Computed values

crystal & symmetry & case & theory & remark & result \\
\hline
GaN(10-10), with one NH2 on each top Ga and one H on each top N, after replacing 4.1 NH2 per nm² by Br & - & removal of one surface atom as GaBr3(g), 0.99 nm² cell & HSE06//r²SCAN+rVV10 & not checked against measurements; an upper bound & lowest-energy removal cost among the sites examined, any ligands taken off the surface 8.14 eV \\
a-InGaZnO (In:Ga:Zn = 2:3:1) & - & O atom (bonded to 1 In, 1 Ga and 1 Zn; 3.14 Å from the defect) at an O vacancy (charge +2; the missing O was bonded to 1 In and 2 Ga; nearest metals In at 1.9 Å, Ga at 2.5 Å, Ga at 2.6 Å, Ga at 3.0 Å and Ga at 3.3 Å) & LAK on r²SCAN geometries & such values missed their lab check; a learned potential made the glass & NQCC C_Q for ¹⁷O -2.09 MHz \\
zinc-blende InP & F-43m & P on In's site, charge +1, spin 1/2, about C3v symmetry, nucleus: P with 4 P at 2.28 to 2.61 Å, part of the defect, 2.61 Å from the atom with the most spin & HSE06 hybrid DFT & its structure isn't quite that of the measured centre; the isotropic part lacks core polarization & eigenvalue of A(³¹P) closest to zero 2314 MHz; ³¹P principal hyperfine coupling constant (intermediate in magnitude) 2314 MHz; ³¹P A-tensor principal component of greatest magnitude 2389 MHz \\
In-on-Hf substitutional defect near the amorphous HfO$_2$/amorphous In$_2$O$_3$ heterointerface & - & within a-HfO$_2$, 2.2 Å beyond interface 1, first shell of 6 O & HSE06 hybrid DFT & one site in one model; involves a charge at which the stack's own anions bond to each other; this method missed its lab check; includes rebonding & offset ΔQ of the potential energy minima in the configuration coordinate diagram, +1/-1 12.5 amu^½ Å \\
IrAl & Pm-3m & I migration by the interstitial mechanism & RPBE on rescaled r²SCAN geometries & not checked against measurements; the real crystal is probably full of vacancies, unlike this ideal one; the small cell strains the interstitial, raising its energy; the small cell strains the saddle, raising its energy & 3D migration energy barrier E$_m$ without zero-point correction 1.12 eV; activation energy for three-dimensional migration including r2SCAN zero-point energy 1.11 eV \\
Ag & Fm$\bar{3}$m, No. 225 & [211] tensile deformation with full transverse and shear relaxation & r2SCAN meta-GGA & past the first instability in r2SCAN & lowest normal-mode frequency of a small supercell at tensile strain ε = 10% (centre-of-mass translations omitted, negative for an unstable mode) 0.72 THz; lowest normal-mode frequency of a small supercell at tensile strain ε = 15% (centre-of-mass translations omitted, negative for an unstable mode) -0.91 THz \\
antiferrodistortive SrTiO$_3$ & - & Os substituting for Ti (OsTi), charge +3, spin 1/2, about C1 symmetry, nucleus: Ti with 6 O at 1.86 to 2.11 Å, 4.0 Å from the atom with the most spin, mean of 2 alike & PBEsol on HSE06 geometries & not checked against measurements; some of the distortion may be the host's own & e²qQ/h of ⁴⁷Ti 20.2 MHz \\
W(CH$_3$)$_6$ + HCOOH → W(HCOO)(CH$_3$)$_5$ + CH$_4$ (gas-phase protonolysis) & - & - & PW6B95-D3(BJ)//ωB97X-D3(BJ) & the same calculation in ωB97M-V missed its lab check on activation energies & ΔH‡(298 K) relative to separated reactants on the singlet surface 13.0 kJ mol⁻¹ \\